We ran DFT-HSE06 on pyrochlore Os₂Lu₂O₇ and found that its computed direct band gap is 1.52 eV.
When AlPO₇NH₃S (P3) is calculated with r2SCAN+rVV10, the shear modulus μ is 41 GPa and the Young's modulus is 94 GPa.
When the (110) Co₂FeTi surface (P4/mmm) is calculated with DFT-r2SCAN, the E_surf is 2.40 J m⁻².
We ran DFT-r2SCAN on TaIrPd2 (I4/mmm) and found that its heat of formation is -0.43 eV/atom.
When Bi₃O₂S₂I (I4mm) is calculated with r2SCAN+D4, the net magnetic moment μ is 0.00 μB per atom.
We ran PBE0 on OsC₃O₃Cl₂ (P3₁) and found that its computed energy band gap is 5.28 eV.
We ran r2SCAN+U on V₃ZnO₈ (Ima2) and found that its O₂ evolution overvoltage is 1.25 V, its reaction free energy of the OH* → O* step is 2.48 eV and its OH adsorption free energy is 2.08 eV.
We ran r2SCAN+rVV10 on RbNbTe2 (P63/mmc) and found that its cell volume per atom is 29.2 Å³ per atom.